Calculated properties

HISS predicts that an O vacancy occupied by a single H atom in amorphous In-Sn-Zn-O (In:Sn:Zn = 3:1:2) (EF = EC, 12 sampled sites capable of trapping electrons) (remark: a learned potential made the glass; not checked against measurements) has a share of sites most stable in charge state +1 of 100 %.